Calculated properties

1. thermal ALD of Ir on Ir(211) from Ir(CH2CHCHCH2)Cp, then H2, doses: 10 Pa for 2 s then 100 Pa for 10 s, with 5 s purges: a mean-field microkinetic model on RPBE//rev-vdW-DF2 (worse than guessing on published processes) (remark: this model missed its lab check; every site acts as a step edge in the model; the precursor already loosens a ligand as it lands; the model has no sink for the precursor's carbon, so any that stays limits growth; no growth of Ir; that may be false, as this functional puts deposition too far uphill) net number of Ir atoms deposited per unit area per cycle at 100 °C 0.00 atoms/nm²